DFT results

crystal; symmetry; functional; result
Sr-Pd-Bi compound Sr4Pd2Bi5; P2/m; r2SCAN+rVV10; "average Bader volume of Sr 20.8 Å3; average Bader volume of Pd 29.1 Å3; average Bader volume of Bi 40.6 Å3"
Li11GeAs5; Cm; r2SCAN; "bare plasma frequency ω_pl 0.37 eV; root-mean-square Fermi velocity 2.24 ×10⁵ m/s; ρ_0λ product 897 ×10⁻¹⁶ Ω m²; ω_p,min 0.16 eV; plasma frequency along the direction where it is highest 0.58 eV; ρλ along the most favorable axis 396 ×10⁻¹⁶ Ω m²"
Sc-Au-Ga compound Sc5Au4Ga; P4/mmm; r2SCAN; "N_3d(E_F) of Sc in states/(eV·Sc atom) 0.76; N_5d(E_F) of Au in states/(eV·Au atom) 0.094; N_4s(E_F) of Ga in states/(eV·Ga atom) 0.025; N_4p(E_F) of Ga in states/(eV·Ga atom) 0.26"
Ba2Ti6O11N2; Cm; r2SCAN shifted to the HSE06 gap; "optical absorption edge at 1 μm⁻¹ (direct transitions only) 3.25 eV; computed energy difference ΔE (absorption onset minus band gap) 0.03 eV; optical absorption edge at 10 μm⁻¹ (direct transitions only) 3.68 eV; coefficient of direct absorption for 589 nm light 0.00 per μm; ideal PCE at 0.5 μm absorber thickness (direct transitions only) 2.3 %"
Hf-Au-Al compound Hf2AuAl3; R-3m; r2SCAN; "average QTAIM charge of Hf 1.10 e; average QTAIM charge of Au -3.10 e; average QTAIM charge of Al 0.30 e"
cesium palladium mercury hydride Cs2PdHg2H4; I4/mmm; r2SCAN; "number of electrons in occupied 5p states per Cs atom 6.0; occupied Cs 5p band center relative to the valence band maximum -9.99 eV; number of electrons in occupied 4d states per Pd atom 9.3; occupied Pd 4d band center relative to the valence band maximum -3.48 eV; number of electrons in occupied 5d states per Hg atom 10; occupied Hg 5d band center relative to the valence band maximum -7.34 eV"
Sc6Au5; Immm; r2SCAN; density of states at the Fermi energy 0.74 per eV per atom
Mg-Zr-Zn compound MgZrZn17; R3m; r2SCAN; "interband part of Im ε(ω) at a photon energy of 3 eV 23; interband part of Im ε(ω) at a photon energy of 5 eV 4.1"
Na8CmO6; P-1; HSE06; computed energy band gap 1.56 eV
CaMg30CrO32; P4/mmm; r2SCAN+U; conduction-band effective mass 29.00 mₑ
LaPt2Zn3; P6/mmm; r2SCAN; "interband part of Im ε(ω) at a photon energy of 0.5 eV 69; interband part of Im ε(ω) at a photon energy of 0.75 eV 40; interband part of Im ε(ω) at a photon energy of 1 eV 32; interband part of Im ε(ω) at a photon energy of 1.25 eV 19; interband part of Im ε(ω) at a photon energy of 1.5 eV 12; interband part of Im ε(ω) at a photon energy of 2 eV 9.2"
MgZnAl2; I4/mmm; r2SCAN; "perceptual lightness L* 94; CIE a* -1; b* (CIELAB color) -2; C*_ab 2"
Y5In3S; P63/mcm; r2SCAN; net spin moment 0.10 μB per atom
strontium gold tin antimonide Sr2Au4SnSb3; P-4m2; r2SCAN+rVV10; worst-axis resistivity scaling figure of merit ρ_0 × λ 32.9 ×10⁻¹⁶ Ω m²
langasite-type Ba3Zn3(TeO6)(PO4)2; -; r2SCAN; "elastic shear modulus 36.8 GPa; Young's modulus 97.0 GPa; Poisson ratio (ν) 0.32; D_calc 5.14 g/cm^3; bulk modulus under hydrostatic loading 85.4 GPa; Ranganathan–Ostoja-Starzewski anisotropy index 0.36"
Ba3U2O4N3; Immm; HSE06; size of the largest magnetic moment inside any uranium atomic sphere 0.88 Bohr magnetons